DFT results

* Cr2PdTe6 [P-31m, No. 162]: HSE12s computed energy gap 0.00 eV
* NbWAl6 [C2/m, No. 12]: MACE-MPA-0 (machine-learned potential) average volume per atom 14.8 A^3/atom
* WTiMo2Te8 [Imm2, No. 44], -2.4% [010] uniaxial strain: r2SCAN+rVV10 computed energy gap 0.00 eV
* RuCo2NiRh2Al6 [Pmm2, No. 25]: r2SCAN lattice constant a 2.939 angstrom, unit cell dimension b 5.831 angstrom, unit cell dimension c 8.677 angstrom, crystallographic density Dx 7.207 g/cm3, mean NN distance 2.499 angstrom
* Mg6O5Se [C2/m, No. 12]: HSE06+BSE refractive index at 589 nm including excitonic effects 2.074
* FePdB2 [Imma], spins alternating (110) planes: PBEsol computed energy gap 0.00 eV
* ZrRh4Ga3 [R-3m, No. 166], under biaxial strain of +2% in the (0001) plane, other dimensions fixed: BEEF-vdW density of electronic states g(E) within roughly 0.2 eV on either side of the Fermi level 0.613 states/eV per atom
* ordered Sc0.25Al0.75N [R3m, No. 160], (11-20) in-plane biaxial strain of -2.25%: r2SCAN electron effective mass m* 1.02 m_0
* CuAg5 [Cmmm, No. 65], (001) in-plane biaxial strain of -1.5%: EAM (force field) average volume per atom 16.1 A^3/atom
* TiZr2C2 [Immm, No. 71], (001) in-plane biaxial strain of +2%: HSE06 density of electronic states g(E) within roughly 0.2 eV on either side of the Fermi level 0.397 states/eV per atom, E_strained − E_unstrained 14.94 meV per atom, avg. in-plane stress (+ = tension) 8.078 GPa
* Al7PAs6 [R3m, No. 160], (0001) in-plane biaxial strain of +2%: HSE06+D3(BJ) computed energy gap 2.00 eV
* Fe5Al3 [Im-3m, No. 229], (001) in-plane biaxial strain of +1%: PBEsol E_strained − E_unstrained 2.101 meV per atom, avg. in-plane stress (+ = tension) 3.035 GPa
* Sc8ZrN6 [R-3, No. 148], pressurized to 3 GPa: LDA computed energy gap 0.00 eV
* Y2CuZn4Ga3 [P-4m2, No. 115], (100) in-plane biaxial strain of -1%: SevenNet-0 (machine-learned potential) E_strained − E_unstrained 0.702 meV per atom, avg. in-plane stress (+ = tension) -0.653 GPa
* FeCo2Zn [Fm-3m]: HISS elastic stiffness constant C44 109.1 GPa, maximum atom-resolved spin moment 3.381 μB, Poisson's ratio (Voigt–Reuss–Hill average) 0.242
* TaNbPdSe6 [Cm, No. 8]: HSEsol computed energy gap 0.00 eV
* RuPt6Ni [P4/mmm, No. 123]: LDA net spin moment 0.06 μB per atom
* ZrFeC2 [P4/nmm, No. 129]: PBEsol average volume per atom 10.0 A^3/atom
* ordered Zn2Si0.5Ge0.5O4 [C2/m, No. 12]: HSE06 average volume per atom 10.2 A^3/atom
* Zn2SbMn3O8 [R-3m]: HSE06 (remark: not the ground state) net spin moment 1.00 μB per atom
* Ag2CdGeSe2Te2 [Fmm2, No. 42]: OFR2 (remark: doubtful: it includes the strain energy of another functional's geometry) formation energy per atom -0.22 eV per atom
* KAgPtF6 [P312, No. 149]: HSE06 computed energy gap 3.96 eV
* CsK2F3 [P-3m1, No. 164]: vdW-DF-cx average volume per atom 21.5 A^3/atom
* BaGe4O9 [P321], +1.6% biaxial strain in the (11-20) plane: PBEsol static dielectric constant ε0 12.1